{"compound": "Fe2CoNi", "space_group": "Pmmm, no. 47", "method": "DFT (PBEsol)", "total magnetic moment per atom [μB/atom]": 1.8}
{"compound": "zinc oxide (ZnO)", "system": "slab model of the (10-10) surface, approximately 11 Å thick, with Cu on the outermost Zn sites", "method": "WC", "total magnetic moment per atom [μB/atom]": 0.0}
{"compound": "L21 Co2MnSi", "method": "r2SCAN meta-GGA", "total magnetic moment per atom [μB/atom]": 1.2, "expt.": "saturation moment per atom = 1.25 μB (L2_1 Heusler)"}
{"compound": "AlFe3Co", "space_group": "Cm", "method": "DFT (PBE)", "total magnetic moment per atom [μB/atom]": 1.6}